Calculated properties

MoVNb₂C₄ [R3m] by SevenNet-l3i5 (machine-learned potential) -> mean atomic volume 11 A^3/atom
magnesium gallium selenide [I4̄2m] by PET-OMat-S (machine-learned potential) -> mean atomic volume 26 A^3/atom